formula; symmetry; case; method; remark; result
In2GaBSb2As2; Pmm2; at the lattice parameters of In2GaBSb2P2; r2SCAN; without LO-TO splitting; highest optical phonon frequency at Γ 563 cm-1
Hf2Cr3Pt; R-3m; -; HSE06; -; compression modulus 216 GPa
Pb3CdTe4; Pmmm; +2% biaxial strain in the (001) plane; HISS+SOC; -; cell volume per atom 33 Å3/atom
Sc5AgSe8; F-43m; -; SCAN+rVV10; -; hole effective mass mh* harmonically averaged over directions 0.662 mₑ